First-principles data

Ni3InBi (P-6m2) was studied in LDA, where its cell volume per atom equals 15.7 A^3/atom.
Ru3Ir2Co (C2/m) (-1% biaxial strain in the (100) plane) was studied in PET-OMat-S (machine-learned potential), where its cell volume per atom equals 13.3 A^3/atom.
half-Heusler PtHfGe was studied in GGA-PBE, where its cell volume per atom equals 19.6 A^3/atom.
SnSi₂O₆ (C222) (under uniaxial strain of +3% in the [010] direction) was studied in GGA-PBEsol, where its cell volume per atom equals 16.4 A^3/atom.